With HSE12s, we obtain for NaBiF4 [I41/amd] (remark: without LO-TO splitting) a maximum zone-center phonon frequency (no LO-TO splitting) of 451 cm^-1.